crystal & symmetry & system & theory & result \\
\hline
orthorhombic ordered Mg$_{0.125}$Zn$_{0.875}$O & Amm2, no. 38 & neutral vacant oxygen site (site 1 of 5), 32-atom supercell & HSEsol & calculated widest gap near the Fermi level 2.776 eV; calculated gap between filled and empty levels 2.776 eV \\
Ti$_2$CGe MAX phase & P6$_3$/mmc, no. 194 & neutral vacant carbon site, 32-atom supercell & r2SCAN meta-GGA & mean outward shift of the defect site's first shell of neighbours 0.059 Å; largest shift of a host atom 0.060 Å \\